Compound; Space group; System; Theory; Computed gap between filled and empty levels [eV]; Largest spin moment on one atom [μB]
tungstia; No. 113; Sn-for-W substitution, 1 in every 8 substituted; DSH; 1.507; 0.676